Li3Tl (Fm-3m, #225), at 4.5 GPa | DFT-PBEsol | density of states N(E) averaged over approximately E_F ± 0.2 eV: 0.348 states/eV per atom | average band velocity magnitude at E_F: 9.141 10⁵ m/s
Co2AlSi2 (P-3m1, #164) | HSE12s | density of states N(E) averaged over approximately E_F ± 0.2 eV: 0.217 states/eV per atom
L12 ZnPt3 (Pm-3m, #221), in the MnPt3 lattice | AM05+SOC | density of states N(E) averaged over approximately E_F ± 0.2 eV: 0.935 states/eV per atom
TiRu7 (Fmm2) | DFT-PBEsol | density of states N(E) averaged over approximately E_F ± 0.2 eV: 0.907 states/eV per atom | isotropic shear modulus μ (Hill approximation): 169.6 GPa | Young's modulus E in the Hill approximation: 430.7 GPa | Voigt-Reuss-Hill Poisson ratio ν_VRH: 0.270 | v_L (polycrystal): 6.809 km/s | transverse acoustic velocity v_T in polycrystalline form: 3.823 km/s
LaPdGeP (P4/nmm) | AM05 | density of states N(E) averaged over approximately E_F ± 0.2 eV: 0.490 states/eV per atom
YZnNiPb2 (I-4m2, #119) | DFT-r2SCAN | density of states N(E) averaged over approximately E_F ± 0.2 eV: 0.271 states/eV per atom
Ta4SiC2As (P-6m2, #187) | DFT-PBEsol | density of states N(E) averaged over approximately E_F ± 0.2 eV: 0.283 states/eV per atom | isotropic shear modulus μ (Hill approximation): 135.8 GPa | Young's modulus E in the Hill approximation: 342.5 GPa | elastic stiffness coefficient c11: 362.1 GPa | elastic stiffness coefficient c12: 146.2 GPa | elastic stiffness coefficient c13: 189.4 GPa
MgHfRuAu (F-43m, #216), in the MgHfRuRh lattice | DFT (LDA) | density of states N(E) averaged over approximately E_F ± 0.2 eV: 0.514 states/eV per atom | average band velocity magnitude at E_F: 5.627 10⁵ m/s
Zn2Sc2Zr (I4/mmm, #139), in the Mg2Sc2Zr lattice | WC | density of states N(E) averaged over approximately E_F ± 0.2 eV: 1.066 states/eV per atom
Nb3Co2Ga3 (P-62m, #189) | PBEsol+SOC | density of states N(E) averaged over approximately E_F ± 0.2 eV: 0.663 states/eV per atom | maximum atom-resolved spin moment: 0.629 μ_B | largest single-atom μ_orb (magnitude): 0.029 μ_B
Mn6InGaC2 (Fm-3m) | PBEsol+SOC | density of states N(E) averaged over approximately E_F ± 0.2 eV: 1.133 states/eV per atom | maximum atom-resolved spin moment: 2.672 μ_B | largest single-atom μ_orb (magnitude): 0.037 μ_B
TiCu3 (Pm-3m, #221), in the TiPd3 lattice | MS1 | density of states N(E) averaged over approximately E_F ± 0.2 eV: 1.101 states/eV per atom | average band velocity magnitude at E_F: 3.072 10⁵ m/s | near-E_F spin polarization: 44.90 % | maximum atom-resolved spin moment: 1.101 μ_B
SrAgLiGe2 (I-4m2, #119), in the SrAgCuGe2 lattice | AM05 | density of states N(E) averaged over approximately E_F ± 0.2 eV: 0.343 states/eV per atom
BaCuGe2 (R-3m) | AM05 (remark: doubtful: the average over energy may be far from the value at the Fermi level itself, and can even change the other way) | density of states N(E) averaged over approximately E_F ± 0.2 eV: 0.353 states/eV per atom
Sc3AlN (P63/mmc) | DFT (LDA) | density of states N(E) averaged over approximately E_F ± 0.2 eV: 0.817 states/eV per atom
NbAl (P213, #198), in the NbSn lattice | DFT-PBEsol | density of states N(E) averaged over approximately E_F ± 0.2 eV: 1.036 states/eV per atom
Au3Al (P4/mmm, #123) | optPBE-vdW | density of states N(E) averaged over approximately E_F ± 0.2 eV: 0.344 states/eV per atom
WRuCu2 (Cmcm) | BLYP | density of states N(E) averaged over approximately E_F ± 0.2 eV: 0.639 states/eV per atom
Ag2GaAl2 (P2/m) | r²SCAN+rVV10 | density of states N(E) averaged over approximately E_F ± 0.2 eV: 0.350 states/eV per atom
Ta3TiW4 (P4/mmm, #123) | optB88-vdW | density of states N(E) averaged over approximately E_F ± 0.2 eV: 0.978 states/eV per atom
RhIr2Al3 (P4/mmm), on the lattice of RhNi2Al3 | r²SCAN-L | density of states N(E) averaged over approximately E_F ± 0.2 eV: 0.194 states/eV per atom
ordered Ba0.5Ca0.5Zn0.5Mg0.5 (F-43m, #216) | DFT-HSE06 | density of states N(E) averaged over approximately E_F ± 0.2 eV: 0.716 states/eV per atom | average band velocity magnitude at E_F: 4.439 10⁵ m/s
Pd3Sn (Pmmn, #59) | vdW-DF2 | density of states N(E) averaged over approximately E_F ± 0.2 eV: 0.454 states/eV per atom
La3GaC (Pm-3m, #221) | HSE03 | density of states N(E) averaged over approximately E_F ± 0.2 eV: 0.546 states/eV per atom | isotropic shear modulus μ (Hill approximation): 40.38 GPa | Young's modulus E in the Hill approximation: 98.45 GPa | elastic stiffness coefficient c11: 118.0 GPa | elastic stiffness coefficient c12: 28.58 GPa | elastic stiffness coefficient c44: 37.74 GPa